Computed values

[PET-OMat-S (machine-learned potential)] Ni3Cu5 in Fmmm: volume per atom = 11.3 Å³ per atom